* Cu (111), bare, MoO2Br2 adsorbed, 0.88 nm² cell: optB88-vdW//r²SCAN+rVV10 (remark: not checked against measurements) molecular adsorption energy (negative if bound) -1.15 eV
* bare W(110), tetrakis(dimethylamido)hafnium adsorbed on a full inhibitor layer of benzaldehyde (bound by benzaldehyde → C7H5O* + ½ H2; 2.0 per nm²), 1.48 nm² cell: r²SCAN+rVV10 (remark: not checked against measurements) molecular adsorption energy (negative if bound) -0.96 eV
* amorphous SiO2 surface bearing 4.1 OH groups per nm², MoOF4 adsorbed on a full inhibitor layer of acetic acid (bound by AcOH + OH* → C2H3O2* + H2O; 3.4 per nm²), 1.45 nm² cell: optB88-vdW//r²SCAN+rVV10 (remark: not checked against measurements; one patch of a glass that a learned potential made; the slab has a lower form) molecular adsorption energy (negative if bound) -1.08 eV
* β-Si3N4(0001) surface terminated with 6.0 OH nm⁻² and 6.0 NH nm⁻², tricarbonyl(trimethylenemethane)ruthenium adsorbed on a full inhibitor layer of bis(dimethylamino)dimethylsilane (bound by SiMe2(NMe2)2 + H* → SiC4H12N* + C2H7N; 2.0 per nm²), less one molecule per cell,, 1.50 nm² cell: optB88-vdW//r²SCAN+rVV10 (remark: not checked against measurements; the slab has a lower form) molecular adsorption energy (negative if bound) -0.92 eV
* Ru (0001), bare, AlCl3 adsorbed on a full inhibitor layer of aniline (bound by aniline → C6H6N* + ½ H2; 1.9 per nm²), 1.57 nm² cell: r²SCAN+rVV10 (remark: not checked against measurements) molecular adsorption energy (negative if bound) -2.71 eV
* amorphous HfO2 with 6.7 OH per nm², bis(ethylcyclopentadienyl)ruthenium adsorbed on a full inhibitor layer of butylphosphonic acid (bound by BuPO3H2 + OH* → PC4H10O3* + H2O; 3.3 per nm²), 1.19 nm² cell: ωB97M-V//r²SCAN+rVV10 (remark: not checked against measurements; one patch of a glass that a learned potential made) molecular adsorption energy (negative if bound) -0.93 eV
* Mo (110), bare, Mo(CO)6 adsorbed on a full inhibitor layer of aniline (bound by aniline → C6H6N* + ½ H2; 2.6 per nm²), 1.54 nm² cell: rev-vdW-DF2//r²SCAN+rVV10 (remark: not checked against measurements) molecular adsorption energy (negative if bound) -0.42 eV
* amorphous Al2O3 surface bearing 7.2 OH groups per nm², H2 adsorbed on a full inhibitor layer of (diethylamino)trimethylsilane (bound by SiMe3(NEt2) + H* → SiC3H9* + C4H11N; 2.7 per nm²), 1.11 nm² cell: r²SCAN+rVV10 (remark: this method missed its lab check on layers' densities and losses; one patch of a glass that a learned potential made; the slab has a lower form) molecular adsorption energy (negative if bound) -0.05 eV
* bare TiN(100), MoF6 adsorbed on a full inhibitor layer of acetylacetone (enol) (bound by Hacac → C5H7O2* + ½ H2; 3.4 per nm²), 1.78 nm² cell: r²SCAN+rVV10 (remark: not checked against measurements; its electronic state is in doubt; the adsorbed precursor is ionized, so this holds only at about one per cell) molecular adsorption energy (negative if bound) -2.21 eV
* Co (0001), bare, H2 adsorbed on a full inhibitor layer of bis(dimethylamino)dimethylsilane (bound by SiMe2(NMe2)2 → SiC6H17N2* + ½ H2; 0.7 per nm²), 1.47 nm² cell: r²SCAN+rVV10 (remark: this method missed its lab check on layers' densities and losses; includes a rearrangement of the surface) molecular adsorption energy (negative if bound) -0.14 eV